Calculated properties

| formula | space group | case | method | remark | result | experiment |
|---|---|---|---|---|---|---|
| Cs<sub>4</sub>K<sub>2</sub>Fe<sub>2</sub>O<sub>5</sub> | P4<sub>2</sub>/mnm | - | r2SCAN | - | magnetic moment 0.00 μB per atom | - |
| TiPBr | P-6m2 | -1.5% biaxial strain in the (0001) plane | rVV10 | doubtful | lattice constant c 12.05 Å | - |
| w-boron nitride | - | - | GW (G0W0 from PBE) | - | calculated band gap 6.72 eV | BN (hexagonal, P63/mmc): band gap 6.4 eV (approximate) |
| Li6S2HI | C2 | -3% biaxial strain in the (001) plane | r²SCAN+D4 | - | calculated smallest direct gap 4.306 eV | - |
| PtNi<sub>4</sub>Zn<sub>5</sub> | C2/m | - | PBEsol | - | volume 12.1 Å³ per atom | - |
| hcp lutecium | - | - | MACE-MPA-0 (machine-learned potential) | - | lowest optical phonon at the zone centre (negative if imaginary) 52.55 cm⁻¹ | - |
| Zr4GaAlC2 | P-6m2 | - | SevenNet-0 (machine-learned potential) | - | elastic constant C44 46.53 GPa | - |
| ordered Sn<sub>0.5</sub>Ge<sub>0.5</sub> | P6<sub>3</sub>/mmc | - | r2SCAN | doubtful | density of states within about 0.2 eV of the Fermi level 0.445 states/eV per atom; energy relative to the F222 structure 17.25 meV/atom | - |
| ordered Zr<sub>0.25</sub>Ti<sub>0.75</sub>Si | Pmmm | on the lattice of NbTi3Si4 | PBE | - | density of states within about 0.2 eV of the Fermi level 0.533 states/eV per atom | - |
| HgSnS2 | P-6m2 | - | LDA | - | formation energy -0.14 eV per atom | - |
| InGa<sub>2</sub>BN<sub>4</sub> | P3m1 | - | PBE | - | volume 11.5 Å³ per atom | - |
| Al2GaInN12Sc8 | P-1 | biaxially strained by -4.5% in the (001) plane, cell otherwise fixed | HSE06 | - | calculated smallest direct gap 1.678 eV | - |
| Cd<sub>2</sub>AsI | P3m1 | - | PBE+D3(BJ) | - | calculated band gap 0.00 eV | - |
| Ta<sub>2</sub>Nb<sub>2</sub>AsBi<sub>3</sub> | C2 | - | PET-OMAD-S (machine-learned potential) | - | formation energy 0.16 eV per atom | - |
| Hg<sub>3</sub>S<sub>2</sub>Se | Cm | - | PBEsol | - | formation energy -0.20 eV per atom | - |
| ordered Ta<sub>0.5</sub>Nb<sub>0.5</sub>C | R-3m | +2.25% uniaxial strain along [0001] | PBE | - | density of states within about 0.2 eV of the Fermi level 0.340 states/eV per atom; mean Fermi velocity 7.504 10⁵ m/s; energy relative to the unstrained cell 7.812 meV/atom; uniaxial stress, positive in tension 10.02 GPa | - |